First-principles data

crystal, symmetry, case, expt., theory, remark, result
Ba₂BiTaO₆, Pmm2, ε_biax = +1.5% in the (001) plane, -, PBE, -, maximum first-shell Bi–neighbour separation r_max 2.473 angstrom; lattice strain perpendicular to the (001) planes -2.440 %
NiAs-type NiTe, P6₃/mmc, ε_biax = -0.5% in the (0001) plane, "unstrained NiTe (NiAs type, P63/mmc): a = 3.98, c = 5.38 Å (X-ray diffraction); unstrained NiTe (imgreite, P63/mmc): density 8.47 g/cm³ (calculated from X-ray cell)", PBEsol, -, unit-cell edge length a 3.953 angstrom; lattice parameter c 5.198 angstrom; mass density 8.794 g/cm3; average nearest-neighbor distance 2.613 angstrom; minimum first-shell coordination distance d_min of Ni 2.599 angstrom; maximum first-shell Ni–neighbour separation r_max 2.626 angstrom
AlP, P6̄m2, -, -, r2SCAN+D3(BJ), -, DOS near EF (about ±0.2 eV) 0.273 states/eV per atom; avg. Fermi velocity vF 12.38 10⁵ m/s; energy difference ΔE with respect to the zincblende phase 576.5 meV/atom
GeC, R3̄m, -, -, PET-OMAD-S (machine-learned potential), -, lowest optical phonon frequency at Γ (imaginary shown as negative) 137.4 cm-1
Ba3ZrTi2O9, P4mm, at 5 GPa, -, PBEsol, -, change in cell volume -2.847 %
VS₂, -, freestanding sheet, -, PBEsol, doubtful, magnetic moment per atom 0.04 Bohr magnetons per atom
YDy3Ni4Sb4, P-43m, at 12 GPa, -, HSEsol, -, maximum local spin moment 5.014 μ_B
KI, Cmcm, -, KI (Fm-3m): density 3.13 g/cm³ (theoretical density), r2SCAN, -, mass density 3.276 g/cm3; average nearest-neighbor distance 3.520 angstrom; unit-cell edge length a 4.524 angstrom; unit-cell edge length b 13.45 angstrom; lattice parameter c 5.533 angstrom; average nearest-neighbor distance at the 9-coordinate K site 3.777 angstrom
BiAsSeTe₂, -, "freestanding sheet, at the lattice parameters of BiInSeTe₂", -, HSE03, doubtful, ionization potential (IP) 5.65 eV
ReWS₄, Pm, "ε_[100] = +3%, uniaxial", -, LDA, -, DOS near EF (about ±0.2 eV) 0.447 states/eV per atom
Ba₂HgO₃, C2/c, -, -, PBE, -, average volume per atom 20.1 Å3/atom
SnGeSe₄, P3̄m1, ε_biax = +2% in the (0001) plane, -, PBE+D3(BJ), -, DOS near EF (about ±0.2 eV) 0.203 states/eV per atom; strain energy Es 5.947 meV/atom; mean biaxial stress (tension positive) 1.875 GPa